Simulation summary

crystal, symmetry, method, color coordinate L*, color coordinate a*, CIE 1976 b* coordinate, C*
Ti3Zn2, I4/mmm, r2SCAN, 79, 0.00, 5, 5
rhombohedral Y2Zn16Ga, R3m, r2SCAN, 83, 0.00, -6, 6